Computed values

GGA-PBE predicts that SnGeSi (Cm) (+1.6% biaxial strain parallel to (100)) has a theoretical band gap of 0.00 eV.